Within MACE-MPA-0 (machine-learned potential), ZrSnS4 [Imma] is found to have a ΔE_f of -0.92 eV atom⁻¹.